Calculated properties

* α-quartz SiO2(0001) (9.7 geminal silanols per nm²) with 9.7 OH per nm² replaced by F, one impact of a neutral 25 eV Ar atom, incident along the normal, on a line that passes 1.19 Å from F 1.3 Å above the top and 1.39 Å from Si at the top, slab at 0 K: r²SCAN molecular dynamics (remark: not checked against measurements; one trajectory, not a mean) number of the slab's bonds left broken 0.00
* reconstructed variant of F-bearing amorphous Al2O3, one impact of a neutral 5 eV H atom, incident along the normal, aimed at a point 0.1 Å from the highest Al atom, on a line that passes 0.84 Å from F 1.3 Å above the top and 0.10 Å from Al at the top, slab at 0 K: r²SCAN molecular dynamics (remark: not checked against measurements; one trajectory, not a mean; a learned potential made the glass) number of the slab's bonds left broken 0.00
* bare (-111)-oriented monoclinic HfO2 surface, one impact of a neutral 25 eV Xe atom, incident along the normal, aimed at a point 0.1 Å from the highest Hf atom, on a line that passes 1.69 Å from O at the top and 0.10 Å from Hf 0.9 Å below the top, slab at 0 K: r²SCAN molecular dynamics (remark: not checked against measurements; one trajectory, not a mean) number of the slab's bonds left broken 0.00
* β-Si3N4(0001) with 6.0 NH2 and 6.0 NH per nm² after 4.0 NH2 per nm² were exchanged for Cl, one impact of a neutral 25 eV Ar atom, incident along the normal, on a line that passes 1.45 Å from Cl 0.3 Å above the top and 1.65 Å from H 0.8 Å below the top, slab at 0 K: r²SCAN molecular dynamics (remark: not checked against measurements; one trajectory, not a mean) number of the slab's bonds left broken 0.00